Calculated properties

Within HSE, Mn on B's site in BN (F-43m) (charge -1, spin 5/2, about Td symmetry, nucleus: N with 4 B at 1.56 to 1.59 Å, 3.0 Å from the atom with the most spin, mean of 12 alike) is found to have a l = 1 component of the spin population in the atom's PAW sphere of 0.004 electrons.
Within B3LYP-D4/C-PCM, the first transition state in the aqueous cleavage of the Sc-N bond of ScCl2(H2O)-NHSc(OH)2(H2O) (a cluster model of ScN) by HCl (3 further explicit waters, etchant at 1 mol/L, its parts already together, a path on which the metal first binds the new group; at this point: Sc-Cl forms) is found to have a Sc–N_LG distance (LG: leaving group) of 2.180 Å, a magnitude of the unstable-mode frequency of 60 1/cm, a length of the forming Sc–Cl bond of 3.760 Å and a bond angle between the attacking and departing groups of 71 °.
the reaction CHCHCCH(O)CH2CH2CCH* → CHCHCCH(O)CH2CH2CC* + H* on Rh(100) was studied in r2SCAN+rVV10//rev-vdW-DF2 (remark: not checked against measurements), where its reaction energy with each species adsorbed separately equals -0.13 eV.
The band of the O-H stretch of weakly hydrogen-bonded OH bonded to Si (the lower in wavenumber of 2 such; one mode per cell) at the reacting site before the step O-H* + Si(nPr)Cl3 → O-Si(nPr)Cl2* + HCl on hydroxylated α-cristobalite SiO2(101) (single silanols, 4.9 OH/nm²) (1.6 nm² cell) was studied in r2SCAN+rVV10 (remark: not checked against measurements), where its IR band intensity per simulation cell (electric field along the surface normal) equals 18 km/mol.